Bi23MoSbAs7Te24 [Cm] was studied in r2SCAN+rVV10, where its shear modulus equals 16 GPa and its Young's modulus equals 40 GPa.
Within r2SCAN+rVV10, NiBa3C6 [No. 176] is found to have a shear modulus of 19 GPa and a Young's modulus of 51 GPa.
Al2MgCaLi2N4 [No. 7] was studied in DFT-r2SCAN, where its shear modulus equals 88 GPa and its Young's modulus equals 209 GPa.
LaLu(BO3)2 [Pmc21] was studied in DFT-r2SCAN, where its shear modulus equals 57 GPa and its Young's modulus equals 151 GPa.